First-principles data

RPBE + transition-state theory with a kT/h prefactor predicts that ordinary Si–Si bond in the vicinity of the Si(001)/Si4O5N2 interface (0.1 Å into the amorphous Si4O5N2 from interface 2, total charge 0, reaction: among the atoms of Si-Si + H2O, a step that breaks Si-Si and O-H and forms Si-H, Si-O and Si-H) (remark: one path at one site in one model; a more direct path may be much lower; not checked against measurements) has a common logarithm of the forward rate coefficient in s⁻¹, with zero-point correction, at 125 °C of -8.5, a common logarithm of the forward rate coefficient in s⁻¹, with zero-point correction, at 400 °C of 0.5, a log10 of the ZPE-corrected reverse rate constant in s⁻¹ at 125 °C of 6.9 and a log10 of the ZPE-corrected reverse rate constant in s⁻¹ at 400 °C of 9.6.

optB88-vdW//r²SCAN+rVV10 gives the reaction [C2H3O2]* + MoCl5 → Cl* + [C2H3O2]MoCl4* at a full inhibitor layer of acetic acid (bound by AcOH + OH* → C2H3O2* + H2O; 4.5 per nm²) on hydroxylated ZrO2(-111) in the monoclinic phase, with 4.5 bridging OH/nm² (supercell area of 1.33 nm²) (remark: not checked against measurements; an unconfirmed saddle; other bonds change too) a transition-state energy referenced to the reactants at infinite separation of -0.13 eV and a surface reaction barrier starting from the adsorbed state of 0.73 eV.

scalar-relativistic PBE0 gives an isolated pair of neutral Al and Ca atoms (lowest electronic state found, relative to the separate atoms) (remark: not checked against measurements) an interaction energy at a separation of 0.45 Å of 854.2 eV, an interaction energy at a separation of 0.5 Å of 631.4 eV, an interaction energy at a separation of 0.6 Å of 371.6 eV, an interaction energy at a separation of 0.7 Å of 238.7 eV, an interaction energy at a separation of 0.8 Å of 164.1 eV and an interaction energy at a separation of 0.9 Å of 115.3 eV.

optB88-vdW//rev-vdW-DF2 gives CH2NH2(ads) → CH2NH(ads) + H(ads) on TiSi(210) (Si termination, b < c < a setting) (remark: not checked against measurements) an energy of reaction with all species adsorbed separately of 0.02 eV.